First-principles data

Calculations on rhombohedral BiAlO3 with hybrid DFT (HSE06) yield a computed smallest direct gap of 4.09 eV.